Computed values

SiBr₄ adsorbate on a hydroxylated TiO₂(001) anatase surface with a terminal OH coverage of 4.7 per nm², coverage 0.78 per nm², intact by rev-vdW-DF2//r2SCAN+rVV10 (remark: not checked against measurements; the real surface's reconstruction is left out) → adsorption energy (negative if bound) -0.33 eV
amorphous oxide with a metal composition of In:Ga:Zn = 1:1:2, O atom (bonded to 1 In, 1 Ga and 1 Zn; 2.61 Å from the defect) at interstitial H (charge -1; as a hydroxyl; nearest metals Ga at 2.4 Å, In at 2.6 Å, Zn at 2.9 Å, Ga at 3.1 Å and Ga at 3.3 Å) by DFT-r2SCAN (remark: such values missed their lab check; a learned potential made the glass; metals trap two of the electrons, and in HSE06 such forms are almost never as stable as charge +1; includes a lasting rearrangement of the glass; the sign means little, as η is near 1) → quadrupole coupling C_Q of ¹⁷O 4.60 MHz, field-gradient asymmetry η 0.93
Zn-doped wurtzite BeO with Zn on 16.7% of cation sites, stress-free, one quasi-random Be40Zn8O48 cell by DFT (LDA) (remark: not checked against measurements) → static permittivity perpendicular to c (at fixed strain) 7.29, static permittivity along c (at fixed strain) 8.11, optical permittivity perpendicular to c 3.32, optical permittivity along c 3.39
gaseous NbF5(C2H4), name: (ethylene)pentafluoroniobium by ωB97M-V without VV10//ωB97X-D3(BJ) (remark: not checked against measurements) → mean static electronic polarizability 9.96 Å³
surface-hydroxylated m-ZrO₂(-111) (4.5 OH_br/nm²), C atom (in C5H6OZr; bonded to H, 2 C and Zr; one of 5 alike) of the adsorbed product of the step (O)2Zr(C5H5)(NMe2)* + H2O → (O)2Zr(C5H5)(OH)* + HNMe2 (earlier: ZrCp(NMe2)3 binds at O-H and loses NMe2 as HNMe2, then the grafted group loses NMe2 as HNMe2 to another O-H), coverage 0.75 per nm² by r2SCAN+rVV10 (remark: the product may have lower forms) → bond length C-H 1.08 Å, shortest bond length C-C 1.41 Å, longest bond length C-C 1.42 Å, bond length C-Zr 2.59 Å, height above the adsorbate-free surface's top heavy atom 2.8 Å
aluminum nitride, Pt-for-Al substitution (Pt_Al), in its lowest form at each charge by DFT-r2SCAN (remark: not checked against measurements) → lowest principal value of the elastic dipole (positive if it expands the crystal) (charge -1, Fermi level at the valence band top) 5.1 eV, middle principal value of the elastic dipole (positive if it expands the crystal) (charge -1, Fermi level at the valence band top) 12.7 eV, highest principal value of the elastic dipole (positive if it expands the crystal) (charge -1, Fermi level at the valence band top) 18.3 eV
Mg_Al in CoAl(110) (top surface layer, Al/Co-terminated) by rev-vdW-DF2 → height of Mg above the clean surface's top atoms 0.35 Å, displacement of Mg from the lattice site 0.35 Å, distance from Mg to the nearest Co 2.59 Å, distance from Mg to the nearest Al 2.88 Å, Bader charge of Mg 1.39 e, largest displacement of a host atom 0.09 Å
ZnInGaO4 (space group R3m), La on Zn's site, ordered model, charge +1 by DFT-HSE06 (remark: its small supercell probably lowers the symmetry) → distance from La to O (the nearest O) 2.20 Å, stretching force constant between La and O (the nearest O) 9.2 eV/Å², distance from La to O (the 2nd nearest O) 2.24 Å, stretching force constant between La and O (the 2nd nearest O) 8.7 eV/Å², distance from La to O (the 3rd to 4th nearest O) 2.26 Å, stretching force constant between La and O (the 3rd to 4th nearest O) 8.2 eV/Å²